DFT results

wurtzite AlN, Li–Ga complex (Li_{Al}–Ga_{Al}), charge -2, atom: Li with 4 N at 2.01 to 2.06 Å, part of the defect; r2SCAN ΔSCF (remark: such values missed their lab check, which had only other elements); Li 1s binding energy minus that of lithium substituting for aluminum in charge state -2: -0.02 eV; initial-state Li 1s binding-energy shift with respect to the Li_Al defect with charge -2: -0.01 eV; final-state contribution to the Li 1s core-level shift relative to Li on the Al site in charge state -2: -0.01 eV
wurtzite GaN, Li–Cd complex (Li_{i}–Cd_{Ga}), charge 0, atom: Li with 3 N at 1.95 to 1.97 Å, 5 Ga at 2.35 to 2.39 Å and 1 Cd at 2.40 Å, part of the defect; HSE06 ΔSCF on r2SCAN geometries (remark: such values missed their lab check, which had only other elements); Li 1s binding energy minus that of lithium substituting for gallium in charge state -2: 3.46 eV
rock-salt MgO, Ti–Li complex (Ti_{Mg}–Li_{Mg}), charge +1, atom: Li with 6 O at 2.06 to 2.25 Å, part of the defect; HSE06 ΔSCF on r2SCAN geometries (remark: such values missed their lab check, which had only other elements); Li 1s binding energy minus that of lithium substituting for magnesium in charge state -1: 0.84 eV
B4 ZnO, Li–Li complex (Li_{i}–Li_{Zn}), charge 0, atom: Li with 4 O at 1.82 to 2.04 Å, 1 Li at 2.07 Å and 3 Zn at 2.45 to 2.54 Å, part of the defect; HSE06 ΔSCF on r2SCAN geometries (remark: such values missed their lab check, which had only other elements); Li 1s binding energy minus that of lithium substituting for zinc in charge state -1: 1.16 eV